Task: estimate the DFT-r2SCAN result for Ba3YHf2O9 (space group P-3m1).
Answer: DOS at the Fermi level (SOC included) 0.42 per eV per atom

Task: estimate the DFT-r2SCAN result for TaMnFeAl (space group F-43m).
Answer: Ta magnetic moment -0.57 μ_B, Mn magnetic moment 3.32 μ_B, Fe magnetic moment 2.54 μ_B and Al magnetic moment -0.04 μ_B

Task: estimate the DFT-r2SCAN result for WNiSi (space group Pnma).
Answer: Re ε_r at 633 nm wavelength 8.3 and ε_2 at 633 nm 19

Q: What does r2SCAN+rVV10 give for YSbTe (space group P4/nmm)?
A: The wavelength of the reflectance dip is 570 nm and the reflectance at the dip is 31 %.

Task: estimate the DFT-r2SCAN result for Li4MgTeO6 (space group C2).
Answer: average Bader volume of Li 3.0 Å^3, average Bader volume of Mg 4.4 Å^3, average Bader volume of Te 8.3 Å^3 and average Bader volume of O 14.3 Å^3

Task: estimate the r2SCAN+rVV10 shifted to the HSE06 gap result for TaO2Br (space group Cmcm).
Answer: long-wavelength limit of the optical refractive index n_∞ 2.22, ε_∞ 4.95, index of refraction at 589 nm 2.32, double refraction at long wavelengths 0.112, birefringence at 589 nm 0.144 and Abbe number (ν_d) 15

Task: estimate the DFT-r2SCAN result for SrSc4Ag5 (space group P4/mmm).
Answer: atomic volume 21.5 A^3/atom

Task: estimate the r2SCAN+U shifted to the HSE06 gap result for Ni2CrTi3(PO4)6 (space group R3).
Answer: long-wavelength limit of the optical refractive index n_∞ 1.89, ε_∞ 3.58, index of refraction at 589 nm 1.78, double refraction at long wavelengths 0.206, birefringence at 589 nm 0.189 and photon energy hν at the 1 per micron onset of direct absorption 1.45 eV